Computed values

r²SCAN run on Ca2AuAl7 (P4mm, #99) finished: formation energy = -0.40 eV per atom
HSE06 run on La3AuZn2 (P4/mmm) finished: formation energy = -0.49 eV per atom
LDA run on BaCuGa3 (I4mm, #107) (remark: doubtful: it includes the strain energy of another functional's geometry) finished: formation energy = -0.39 eV per atom
r²SCAN+D3(BJ) run on WSSe (P3m1, #156) finished: formation energy = -0.80 eV per atom
BEEF-vdW run on ScZn3GaSe6 (R3m) finished: formation energy = -0.86 eV per atom
HSE06+D3(BJ) run on Ga2BiSbSe4Te2 (Cm, #8) finished: formation energy = -0.35 eV per atom
HSE06 run on high-pressure δ-V2O5 finished: formation energy = -2.26 eV per atom [lab value: V2O5 (Pmmn): formation enthalpy = -1600 kJ/mol (298 K)]
PET-OMat-S (machine-learned potential) run on Cs2ZnGeTe4 (I-42m, #121) finished: formation energy = -0.61 eV per atom
r²SCAN+rVV10 run on Mo3Zn (Pm-3n, #223) finished: formation energy = 0.03 eV per atom
PET-OMat-S (machine-learned potential) run on Na2LaBiTeS3 (Pm, #6) finished: formation energy = -1.22 eV per atom
HSE06 run on SrAgGa3 (I4mm, #107) (remark: doubtful: it includes the strain energy of another functional's geometry) finished: formation energy = -0.38 eV per atom
PBEsol run on Na3LuI6 (R3) finished: formation energy = -1.46 eV per atom
r²SCAN run on Sc2NbPt6Ni3 (C2/m, #12) finished: formation energy = -0.85 eV per atom
PBEsol run on ZnAsTe (Pmn21) finished: formation energy = 0.00 eV per atom
AM05 run on BaCa2SrTaNbO9 (P3m1, #156) finished: formation energy = -2.98 eV per atom
MACE-MPA-0 (machine-learned potential) run on Hf4Mo (I4/m, #87) finished: formation energy = -0.02 eV per atom
HSE06 run on BaSrSi (F-43m, #216) finished: formation energy = -0.36 eV per atom
LAK run on B2Al2PAs3 (Cm, #8) (remark: doubtful: it includes the strain energy of another functional's geometry) finished: formation energy = -0.15 eV per atom
vdW-DF2 run on Sn3H12GaN (R3m, #160) finished: formation energy = 0.26 eV per atom
r²SCAN run on MoTa2NbC4 (Pmmm) finished: formation energy = -0.52 eV per atom
optB88-vdW run on CuIr3 (Cmmm, #65) (remark: doubtful: it includes the strain energy of another functional's geometry) finished: formation energy = 0.15 eV per atom
HSE06 run on Pb3Ge5 (R3m, #160) (remark: doubtful: it includes the strain energy of another functional's geometry) finished: formation energy = 0.22 eV per atom
SevenNet-0 (machine-learned potential) run on KYLuF7 (Amm2, #38) finished: formation energy = -3.88 eV per atom
LDA run on Sc2TeS (P63/mmc, #194) finished: formation energy = -1.79 eV per atom